At the r²SCAN level, CdHg3Zn4S8 (P3m1) shows a lattice constant a of 3.972 Å, a lattice constant c of 26.43 Å, a density of 5.668 g/cm³ and a mean distance to the nearest neighbour of 2.403 Å.